Formula; Space group; System; Theory; Remark; Total magnetic moment per cell [μB]; Maximum local spin moment [μB]
GaAl2BAs4; #160; neutral Al on the As site (next to 1 Al and 3 B), 32-atom supercell; r²SCAN; doubtful: the moment doesn't fit the electron count, so bands are partly filled on this k-mesh; 1.556; 0.149
Pb3O4; #55; B on the O site (4-fold site), 1 out of 16; LDA; doubtful: it relaxed to a cell whose proportions differ from the given one's by over 8%; 0.956; 0.502
HZn2BO4; P21; Cu substituting for Zn (site 2 of 2), 1 in 8; MGGAC; -; 1.017; 0.762
Fr2PoCl4Br2; #139; neutral missing Po atom, 36-atom supercell; TASK; doubtful: the cell's symmetry or starting geometry may have kept it from a lower structure; 1.994; 0.304